crystal & symmetry & method & result \\
\hline
HgBeS2 & Pna21 & r2SCAN & Raman shift of the strongest line 293 cm^-1; % of total integrated Raman intensity in the dominant peak 54; absolute Raman scattering efficiency of the strongest line 1800 ×10⁻⁹ per cm per sr; Raman efficiency summed over all modes 3400 ×10⁻⁹ per cm per sr; average electronic dielectric constant 6.55 \\
fcc LaH3 & - & r2SCAN & Raman shift of the strongest line 917 cm^-1 \\